Computed values

| compound | symmetry | case | method | remark | result |
|---|---|---|---|---|---|
| hafnon (HfSiO₄) | - | Ti dopant on a Hf site neighboring a La dopant on a Hf site, in its lowest form at each charge | HSEsol | not checked against measurements | ε(0/-) − Ev 0.91 eV; d(ET − EV)/dp, 0/-1 level 0 meV/GPa; rate of change with pressure of EC − ET for the (0/-1) level 22 meV/GPa |
| wurtzite ZnO with Na on 25% of the cation sites and Al on 25% of the cation sites | - | stress-free, one quasi-random Zn24Na12Al12O48 cell, single domain | r2SCAN | the same calculation in r2SCAN+rVV10 missed its lab check | piezoelectric tensor component d33 14.9 pm/V; piezoelectric tensor component d31 -6.6 pm/V; piezoelectric tensor component d15 -9.7 pm/V; d33,f with in-plane substrate clamping, along c 8.16 pm/V |
| gas-phase dissociative electron attachment e⁻ + AlMe2(hmds) → AlMe(hmds)⁻ + CH3 | - | hmds: bis(trimethylsilyl)amido | r2SCAN-D4//ωB97X-D3(BJ) | not checked against measurements | reaction threshold energy from thermochemistry at 0 K 2.34 eV |
| wurtzite GaN | P63mc | Fe on Ga's site next to In on Ga's site, charge +1, spin 2, about Cs symmetry, nucleus: In with 4 N at 2.09 to 2.16 Å, part of the defect, 3.2 Å from the atom with the most spin | PBEsol on HSE06 geometries | the isotropic part lacks core polarization | indium-115 isotropic HFC constant 14.4 MHz; b(¹¹⁵In) (A∥ = a + 2b) 1.05 MHz |
| halite-type GaN with chromium replacing 8.33% of the host cations | - | stress-free, one quasi-random Ga44Cr4N48 cell | PBEsol | not checked against measurements; an electronic state is unsure | a 4.215 Å |
| one extra Y atom in 7% F fluorosilicate glass (SiOF) | - | mean over cells' lowest sites | r2SCAN | not checked against measurements; the glass is a bond-switching model | ε(3+/+) − Ev 2.16 eV |
| α-quartz GeO₂ | - | F dopant on an O site neighboring a F dopant on an O site, in its lowest form at each charge | HSE06 | not checked against measurements | lowest principal value of the force dipole tensor at defect charge q = 0 (positive when it dilates the crystal) -3.9 eV; middle principal value of the elastic dipole tensor Pij at q = 0 (positive = expands the crystal) 2.8 eV; largest principal value of the elastic dipole tensor in charge state 0 (positive for lattice expansion) 4.2 eV |
| bixbyite In₂O₃ | - | C dopant on an O site, net spin 0 μB at charge +6 and 1 μB at charge +5 | r2SCAN | it has rearranged away from the named sites; one charge is never the lowest (negative U); an unsure charge correction; the host also self-traps holes; from an extrapolated curve; such barriers missed their lab check, and real ones can be far lower | Marcus hole-capture barrier, q = +5 0.03 eV |
| alpha-quartz SiO2 | P3221 | Ga on Si's site next to Zr on Si's site, charge 0, spin 1/2, about C1 symmetry, nucleus: Si with 4 O at 1.60 to 1.62 Å, 4.84 Å from the atom with the most spin | PBEsol on HSE06 geometries | HSE06, which gave the structure, may spread the hole too far | net unpaired spin inside the atomic Voronoi polyhedron 0.000 electrons |
| Ni(Me-amd)2 adsorbed on Al/Ni-terminated NiAl(110) precovered with 7.3 CH3 per nm² | - | 1.64 nm² cell, Me-amd: N,N'-dimethylacetamidinate | rev-vdW-DF2 | the surface itself rearranges; a bond is so stretched that an adsorbate may be little more than its pieces; the layer rearranges into a higher form than its reference, and a lower one may exist | shortest Ni–Al bond length between adsorbate and surface 2.34 Å; minimum Ni-Ni bond length between adsorbate and surface 2.34 Å; shortest N–Al bond length between adsorbate and surface 2.01 Å; r_max(C–N), adsorbate-internal bonds 1.47 Å; maximum C–C bond distance in the adsorbate 1.52 Å; adsorbate Ni–N bond length 1.90 Å |
| alpha-Al₂O₃ | R3̄c | interstitial Cu atom neighboring a N dopant on an O site, charge 0 | r2SCAN | such values missed their lab check | initial-state ΔBE(O 1s) vs. defect-free crystal (single atom at r = 3.1 Å from defect center) 0.39 eV; initial-state ΔBE(O 1s) vs. defect-free crystal (single atom at r = 3.3 Å from defect center) -0.24 eV; initial-state ΔBE(O 1s) vs. defect-free crystal (single atom at r = 4.4 Å from defect center) 0.21 eV |
| substitutional Cl at the O site in amorphous InGaZnO₄ quenched at 270 K/ps | - | charge +1, as a chloride ion, with Cl bonded to In at 2.52 Å, In at 2.56 Å | r2SCAN | a learned potential made the glass | highest harmonic frequency from a partial Hessian of the defect atoms only 272 cm-1; net atomic charge of that Cl from Bader analysis -0.63 e |
| hydroxylated β-Ga₂O₃(010) with 5.8 terminal and 5.8 bridging OH/nm² | - | reaction O-H* + AlMe3 → O-AlMe2* + CH4 (first ligand exchange), 1.37 nm² cell | r2SCAN+rVV10 | - | Bader atomic charge Q(H) of the reacting atom in the transition-state structure 0.47 e; Bader atomic charge Q(Al) of the reacting atom in the transition-state structure 2.44 e; Bader atomic charge Q(C) of the reacting atom in the transition-state structure -0.61 e |
| H abstraction from N₂H₄* forming NH₂NH* and H* on Mo(110) functionalized with 2.3 acac per nm² | - | 1.75 nm² cell, acac: acetylacetonate | r2SCAN+rVV10//rev-vdW-DF2 | the same calculation in rev-vdW-DF2 missed its lab check on clean surfaces' barriers; the layer has a lower arrangement that the search missed | intrinsic activation energy of the surface step, from the adsorbed reactant 1.01 eV; reverse activation barrier from the separately adsorbed products 2.08 eV |
| aq. Br₂ oxidation of Cd(OH)(H₂O)₂-SeH (Cd-Se bond, CdSe cluster model) | - | 3 further explicit waters, etchant at 1 mol/L, multistep oxidation | r2SCAN-D4/SMD//B3LYP-D4 | this method missed its lab check; no saddle was found, so a constrained structure stands in for it; includes the metal's uptake of water; the metal may hold too few waters | ΔG_TS1 relative to the sum of the isolated reactants (Se–Br bond making, T = 25 °C) 9.4 kJ mol⁻¹; Gibbs energy ΔG of transition state 3 (selenium–bromine bond formation) at 25 °C with respect to the reactants at infinite separation -82.7 kJ mol⁻¹ |
| ZnTe (space group F-43m) doped with 5.6×10²⁰ cm⁻³ Li occupying 3.12% of the Zn sublattice | - | periodic array of neutral dopants, at the undoped r2SCAN+rVV10 lattice, no spin-orbit coupling | LAK on r2SCAN geometries | not checked against measurements | calculated band gap of the pristine host 2.136 eV |
| the aqueous equilibrium [Co(C2H5O7P2)(H2O)3] ⇌ [Co(C2H4O7P2)(H2O)3]⁻ + H⁺ | - | ligand, in any protonation state: 1-hydroxyethane-1,1-diphosphonate | r2SCAN-D4/SMD//B3LYP-D4 with 12 explicit outer waters | the same calculation in ωB97M-V/SMD missed its lab check; the method's mean absolute error on like measurements is 2.6 log units; a ligand is largely a radical, so the oxidation state is only formal | −log₁₀ Ka (T = 25 °C) 1.5 |
| diffusion of the interstitial C along the coincidence interface of Al-terminated θ-CuAl2(001) with O-terminated α-quartz SiO2(0001) | - | matched at 3:5 surface cells, rotated by 15°, SiO2 strained by 3.5% and -0.4% | RPBE | the same calculation in r2SCAN missed its lab check; an idealized interface; some host atoms leave their sites in the lowest form | activation energy for migration along [010] 1.66 eV; activation energy for migration along [1̄00] 1.66 eV; lowest-direction migration energy relative to bulk 0.89 eV; migration barrier in the easiest direction minus the bulk's, plus the segregation energy -0.18 eV |
| the aqueous conversion of [Mo(C2O4)(OH)2(H2O)2] (distorted octahedral, triplet, ligand bound by 2 carboxyl O) to [MoO(C2O4)(H2O)2] (square pyramidal, singlet, ligand bound by 2 carboxyl O) | - | balanced by liquid water; ligand, in any protonation state: oxalate | r2SCAN-D4/SMD//B3LYP-D4 with no outer waters | not checked against measurements | standard Gibbs energy change at 25 °C 38.1 kJ mol⁻¹ |
| ZrHfO₄ | Pc | Y dopant on a Hf site neighboring a Ta dopant on a Hf site, polar orthorhombic phase, Hf and Zr in alternate (001) planes, charge +1, spin 1/2, about C1 symmetry, nucleus: Hf with 7 O at 2.03 to 2.22 Å, 2.21 Å from the atom with the most spin | HSE06 | a lower, rearranged state exists; the isotropic part lacks core polarization | ¹⁷⁷Hf HFC principal value Aii (lowest in magnitude) -21.0 MHz; hafnium-177 hyperfine interaction tensor eigenvalue with the middle absolute value -22.4 MHz; ¹⁷⁷Hf principal hyperfine coupling constant (largest in magnitude) -23.9 MHz |
| gas-phase reaction CoCp(CO)2 + Si(OCH3)(OSiH3)3 → Co(CH3O)(CO)2 + Si(OSiH3)3(cyclo[CHCHCHCHCH]) | - | second reactant: a molecular model of a methoxy group; surface modeled: silica | ωB97M-V//ωB97X-D3(BJ) | not checked against measurements | singlet TS enthalpy at 298 K with respect to the isolated reactants (step 1 of 2) 180.6 kJ mol⁻¹ |
| Ta(N(CH₃)₂)5(NH₃)(a) → Ta(N(CH₃)₂)5(NH₂)(a) + H(a) on N-terminated epsilon-TaN(101̄1) | - | - | harmonic transition-state theory on r2SCAN+rVV10//rev-vdW-DF2 | the same calculation in rev-vdW-DF2 missed its lab check on barriers; further bonds break past the saddle | log10 of the forward rate constant in s⁻¹ at 200 °C 3.8; log10 of the forward rate constant in s⁻¹ at 300 °C 5.4; log10 of the forward rate constant in s⁻¹ at 400 °C 6.5; log10 of the reverse rate constant in s⁻¹ at 300 °C, per site at unit coverages -13.0 |
| amorphous-phase CaMgSi₂O₆ | - | reaction Ca-O + NH3 → Ca-NH2 + H-O of one molecule with one Ca-O bond, at one 2.31 Å bond picked for a low transition state and for a low product, with the attacked Ca bonded to 6 O, and the leaving O to 1 Si and 2 Ca at angles of 108° and 132° to the bond | transition-state theory on r2SCAN+rVV10 | not checked against measurements; a learned potential made the glass; other bonds change too; may be several orders of magnitude too high; the search is unsure in glasses with a metal; the attacked bond doesn't fully break; no tunnelling or back reaction | decadic logarithm of the rate in s⁻¹, normalised per bond, with the dissolved molecules in equilibrium with 1 bar of gas at 25 °C -6.0 |
| aqueous oxidation of the Si-As bond of SiF3-AsH2 (a cluster model of arsenic-doped silicon) by peracetic acid | - | 3 further explicit waters, etchant at 1 mol/L, multistep oxidation | PBE0-D3(BJ)/SMD//B3LYP-D4 | this method missed its lab check | overall free-energy barrier ΔG‡ (25 °C, largest climb from the reactants or any earlier minimum) 50.7 kJ mol⁻¹; decadic logarithm of the Eyring–Polanyi rate per bond in s⁻¹ at 25 °C with etchant at 1 mol dm⁻³ 3.9 |